With OFR2, we obtain for ZnPdRhTa in I-4m2 a calculated VBM–CBM gap of 0.00 eV.
Calculations on Nb6GaSn in Pm-3 with SCAN yield a cell volume per atom of 18.1 A^3/atom.
With PBEsol, we obtain for Pb3Sn2HgSe6 in C2/m a cell volume per atom of 26.7 A^3/atom.
Calculations on BaCa3Se4 in Imma with r2SCAN yield a hole effective mass mh* harmonically averaged over directions of 0.474 m₀ and an energy relative to the ordered P4/mmm structure of -4.041 meV per atom.